r²SCAN predicts that NaBaIrH$_{6}$ [No. 216] has a density of 5.04 g/cm³, an energy above competing phases of -28 meV/atom and a cohesive energy of 3.32 eV/atom.
r²SCAN predicts that LuHg$_{2}$F$_{7}$ [No. 227] has a density of 8.62 g/cm³, an energy above competing phases of 176 meV/atom and a cohesive energy of 3.69 eV/atom.
r²SCAN predicts that RbBiP$_{2}$O$_{7}$ [No. 8] has a density of 4.34 g/cm³, an energy above competing phases of 34 meV/atom and a cohesive energy of 4.92 eV/atom.
r²SCAN+rVV10 predicts that LiSrLaF$_{6}$ [No. 143] has a density of 5.00 g/cm³, an energy above competing phases of 43 meV/atom and a cohesive energy of 5.58 eV/atom.
r²SCAN predicts that Zr$_{2}$Co$_{2}$BeSi [No. 26] has a density of 6.66 g/cm³, a cohesive energy of 5.41 eV/atom and a states at Fermi level of 0.40 per eV per atom.
r²SCAN gives Lu$_{2}$Tl [No. 194] a density of 11.81 g/cm³, an energy above competing phases of 34 meV/atom, a cohesive energy of 3.87 eV/atom and a states at Fermi level of 0.84 per eV per atom.
r²SCAN gives USc$_{2}$Zr$_{2}$Pt$_{5}$ [No. 63] a density of 12.58 g/cm³, an energy above competing phases of 15 meV/atom, a cohesive energy of 6.49 eV/atom and a states at Fermi level of 0.73 per eV per atom.
r²SCAN predicts that ThMn2Co3 [P6/mmm] has a density of 9.46 g/cm³, a cohesive energy of 4.50 eV/atom and a states at Fermi level of 0.96 per eV per atom.
PBE predicts that Ta3Ni [Pm-3n] has a density of 15.09 g/cm³, an energy above competing phases of 100 meV/atom, a cohesive energy of 7.37 eV/atom and a states at Fermi level of 0.86 per eV per atom.
r²SCAN gives Cs2CuFeCl6 [Imm2] a density of 3.74 g/cm³ and a cohesive energy of 3.31 eV/atom.
r²SCAN gives KIr2P2 [I4/mmm] a density of 7.99 g/cm³, an energy above competing phases of -86 meV/atom and a states at Fermi level of 0.22 per eV per atom.
r²SCAN+U gives Cs$_{9}$Mn$_{5}$F$_{24}$ [No. 139] a density of 4.29 g/cm³ and an energy above competing phases of 31 meV/atom.
r²SCAN gives Sr3Rh4As4 [R3] a density of 5.90 g/cm³, an energy above competing phases of 188 meV/atom, a cohesive energy of 4.27 eV/atom and a states at Fermi level of 0.62 per eV per atom.
r²SCAN predicts that Mn$_{2}$RuOs [No. 225] has a density of 12.41 g/cm³, an energy above competing phases of 14 meV/atom, a cohesive energy of 5.31 eV/atom and a states at Fermi level of 0.46 per eV per atom.
r²SCAN+U gives Pb3W2Tc2O13 [P1] a density of 8.10 g/cm³ and an energy above competing phases of 14 meV/atom.
r²SCAN predicts that NaCrO$_{4}$ [No. 63] has a density of 2.39 g/cm³, an energy above competing phases of 240 meV/atom and a cohesive energy of 4.21 eV/atom.